DFT results

HSE gives Nb-site Zn (Zn_Nb) in tetragonal lanthanum niobate (substitution level 1/10) a ΔE_sub of 12.18 eV. PET-OMat-S (machine-learned potential) predicts that Ag substituting for Ca in BaCa2MgSi2O8 [P-3] (1 in 6) has a ΔE_sub of 6.38 eV.